Calculated properties

the transition state of the gas-phase abstraction Cu(P(CH3)3)Cp + H → Cu(P(CH2)(CH3)2)Cp + H2, doublet path
functional: ωB97X-D3(BJ)
imaginary-mode wavenumber (magnitude): 1508 cm^-1
total Hirshfeld charge of the reactant 1 fragment: 0.03 e
net spin population on the first reactant fragment: 0.59

hydroxylated α-cristobalite SiO2(101) (single silanols, 4.9 OH/nm²), band of the Si-O stretch of OH bonded to Hf and Si (mixed with the motion of the slab's own bonds; one mode per cell) at the reacting site after the step B-O-H* + HfCl4 → B-O-HfCl3* + HCl (earlier: BCl3 binds at O-H and loses Cl as HCl, then H2O replaces the grafted group's Cl with OH, releasing HCl (twice)), cell area 1.6 nm²
functional: r2SCAN+rVV10
remark: not checked against measurements; the product may have lower forms
infrared band strength per cell for out-of-plane polarisation: 82 km/mol

alpha-Al2O3 in R-3c, Zn on Al's site next to interstitial H, net spin 1 μB at charge +1 and 0 μB at charge 0
functional: HISS
remark: the carrier changes its orbital on the way; such barriers missed their lab check, and real ones can be far lower
Marcus-theory energy barrier to hole capture, initial charge 0: 0.03 eV

the reaction CH3OH* → CH3O* + H* on Mo(110) precovered with 7.1 CO per nm², 1.12 nm² cell
functional: RPBE//rev-vdW-DF2
remark: not checked against measurements
energy change of the surface reaction, each species adsorbed on its own: -0.84 eV